formula & system & functional & remark & effective coordination number in cation layer 1 (counted from the surface, mean of both faces) & effective coordination number in cation layer 2 (counted from the surface, mean of both faces) & effective coordination number in cation layer 3 (counted from the surface, mean of both faces) \\
\hline
unsupported 6-cation-layer (010) slab cleaved from ferroelectric o-ZrO2 (Pca21) & P ∥ c, 1 H2O(ads) per face, 27 Å² cell & r²SCAN+rVV10 & not checked against measurements & 6.0 & 6.8 & 6.8 \\